Zr₂VTe₆ in C2/m, no. 12, two-dimensional structure, 2L by r²SCAN+rVV10 → net spin moment 0.2 Bohr magnetons per atom
Pb₃CdS₄ in Imm2, no. 44, substitutional In impurity at the Pb site (5-fold site), substitution level 1/9 by HSE06 hybrid DFT (remark: doubtful: the moment doesn't fit the electron count, so bands are partly filled on this k-mesh) → calculated width of the largest electronic gap close to E_F 0.784 eV, calculated ε(lowest unoccupied) − ε(highest occupied) 0.000 eV, total spin moment per cell 0.750 μ_B, max. atomic spin moment m_s 0.159 μ_B